an NbOI2-type monolayer of NbOBr2, at +2% strain along the halogen-bridged axis with the other axis held, uniform polarization reversal at fixed lattice by PBEsol (remark: not checked against measurements) → polarisation switching barrier 9.99 meV per 8-atom cell